magnesium zinc oxide MgZn2O3 in C2221 by rigid-ion Morse (force field) => volume 11.8 Å³/atom
Sc8Se6Te3S3 in P2/m by MACE-MPA-0+D3(BJ) (machine-learned potential) => volume 24.0 Å³/atom